ωB97X-D3(BJ) predicts that gaseous W(OH)⁺ (quintet, cation of: hydroxotungsten) has a r(W-O) of 1.806 Å.